{"compound": "non-crystalline InGaZnO4", "system": "Zn atom (bonded to 5 O; 2.77 Å from the defect) at interstitial H (charge +1; as a hydroxyl; nearest metals Ga at 2.4 Å, Zn at 2.5 Å, Zn at 2.7 Å, Zn at 2.8 Å and Ga at 3.0 Å)", "method": "r2SCAN meta-GGA", "remark": "not checked against measurements; a learned potential made the glass; without the cell's charged background, about 0.2 eV higher per unit of positive charge; with the core hole its sign may differ", "Zn 1s BE shift (initial state only) vs. mean Zn BE of the defect-free film [eV]": 0.22, "change in the atom's initial-state Zn 1s binding energy on introducing the defect [eV]": 0.15}